- HCHO adsorbed on Ru(0001) precovered with 9.8 CO per nm², 1.02 nm² cell: rev-vdW-DF2 shortest bond from adsorbate O to surface Ru 2.13 Å, C-H bond length within the adsorbate 1.10 Å, C-O bond length within the adsorbate 1.23 Å
- OH adsorbed on bare RuO2(110), coverage 0.85 per nm², intact: vdW-DF2 shortest bond from adsorbate O to surface Ru 1.95 Å